Calculated properties

Within DFT-HSE06, C8 Y1 [P6/mmm] (remark: doubtful: it includes the strain energy of another functional's geometry) is found to have a formation energy of 0.0 eV/atom.
Ba1 Sn1 Te1 [P6̄m2] was studied in DFT-PBEsol, where its formation energy equals -0.8 eV/atom.
Within RPA@r2SCAN, F6 Pb1 Sr1 [R3̄m] is found to have a formation energy of -2.8 eV/atom.
YWO4 [Cmmm] was studied in DFT (LDA) (remark: doubtful: it includes the strain energy of another functional's geometry), where its formation energy equals -3.0 eV/atom.
Within r2SCAN+D3(BJ), AgZn2AlSe2S2 [Fmm2] is found to have a formation energy of -0.9 eV/atom.
Within MACE-MPA-0 (machine-learned potential), Bi6 Mg4 O13 [Amm2] is found to have a formation energy of -1.8 eV/atom.
CsCO3 [R-3c] was studied in LAK (remark: doubtful: it includes the strain energy of another functional's geometry), where its formation energy equals -1.5 eV/atom.
Within DFT-PBEsol, S3 W1 [Pmma] is found to have a formation energy of -0.1 eV/atom.
Within PET-MAD-S 1.6 (machine-learned potential), Au4 Bi1 In2 Sb1 [Fmmm] is found to have a formation energy of -0.1 eV/atom.
Cu8 Ni1 Pt3 [P3̄m1] was studied in DFT-r2SCAN, where its formation energy equals -0.1 eV/atom.
Within rMS-RPBEl, LaNiIn3 [I-4m2] is found to have a formation energy of -0.3 eV/atom.
Within PBEsol+D3, Ag5 La1 [F4̄3m] is found to have a formation energy of -0.2 eV/atom.